Compound; System; Theory; Remark; Result
amorphous Ta36Si54N10 (a-Ta36Si54N10); melt-quenched, atoms at rest; r2SCAN + Kubo-Greenwood on PBEsol geometries; "this method missed its lab check on glasses; such Si-rich glasses come out far too low; a learned potential made the glass"; zero-temperature resistivity 191 uOhm cm
clean molybdenum (110) surface; "MoO2Cl2 adsorbed on a full inhibitor layer of acetic acid (bound by AcOH → C2H3O* + O* + ½ H2; 3.9 per nm²), less one molecule per cell,, 1.54 nm² cell"; transition-state theory on r2SCAN+rVV10; "not checked against measurements; with estimated vibrations"; "Arrhenius Ea for molecular desorption at 400 °C 2.55 eV; log10 of the desorption prefactor of the molecularly adsorbed species in s⁻¹ at 400 °C 18.2; log10 of the molecular desorption rate constant in s⁻¹ at 250 °C -6.5; log10 of the molecular desorption rate constant in s⁻¹ at 400 °C -1.0; log10 of the molecular desorption rate constant in s⁻¹ at 550 °C 2.5"
a-InGaZnO4; "In atom (neighbours O at 2.06, 2.08, 2.16, 2.28 and 2.38 Å; H at 2.35 Å; nearest metal Zn at 3.18 Å; 2.35 Å from the defect) at interstitial H (charge 0; as H on metal; nearest metals Zn at 1.7 Å, Zn at 1.8 Å, In at 2.4 Å, Zn at 2.5 Å and In at 3.2 Å)"; r²SCAN; "a learned potential made the glass; this form is never the stable one in HSE06"; "s-projected atomic spin population (PAW sphere) -0.004 electrons; atomic p spin population (PAW sphere) -0.005 electrons; on-site d spin population (PAW sphere) 0.000 electrons"
dissociative electron capture by Cr(OH) in the gas phase to form Cr⁻ and OH; -; PBE0-D3(BJ)//ωB97X-D3(BJ); not checked against measurements; thermodynamic threshold energy at 0 K 3.15 eV